HSE06 hybrid DFT run on Fe2Ga2Se5 (iron gallium selenide) in P-3m1, #164, keeping the Fe2Ga2S5 lattice finished: maximum local spin moment = 3.536 μ_B
HSEsol run on CaCoNiGe2 (calcium cobalt nickel germanide) in I-4m2, #119, (001) plane strained biaxially by -3%, remaining dimensions unchanged finished: total magnetic moment per atom = 0.19 μB per atom
PBE0@PBE run on SrAl2ZrO6 (strontium aluminum zirconium oxide) in R32, #155 finished: theoretical energy gap = 6.12 eV
r2SCAN meta-GGA run on VMnCoGe (vanadium manganese cobalt germanide) in P4mm, #99 finished: bulk modulus B = 235 GPa
r2SCAN meta-GGA run on Cs2Na2HfS4 (cesium sodium hafnium sulfide) in C222, #21 finished: E_form = -1.58 eV/atom
r²SCAN+D3(BJ) run on C16H8N2 in P-1, at 2 GPa finished: harmonic mean of the directional hole effective masses = 2.037 m₀
rSCAN run on calcite-type ytterbium borate (remark: 4f levels left out) finished: optical transition energy (median) = 11.89 eV
DFT (PBEsol) run on GaAl3As4 in R3m, -3% biaxial strain in the (0001) plane (remark: without LO-TO splitting) finished: top zone-centre optical mode = 391 cm⁻¹
SevenNet-l3i5 (machine-learned potential) run on HfCrIr6 intermetallic in P4/mmm, #123 finished: isotropic shear modulus μ (Hill approximation) = 133.8 GPa, E_VRH = 348.9 GPa, second-order elastic constant C11 = 485.7 GPa, second-order elastic constant C12 = 151.8 GPa, second-order elastic constant C13 = 236.9 GPa, second-order elastic constant C33 = 440.7 GPa
LAK run on MgGa2S4 (magnesium thiogallate) in R3m, #160 (remark: doubtful) finished: harmonic mean of the directional hole effective masses = 0.914 m₀
MS2 run on KCuSe (potassium copper selenide) in P4/nmm, #129 (remark: doubtful: it includes the strain energy of another functional's geometry) finished: E_form = -0.58 eV/atom
BEEF-vdW run on ZrTi4Ir intermetallic in C2/m, #12, +1.5% biaxial strain parallel to (001) finished: theoretical energy gap = 0.00 eV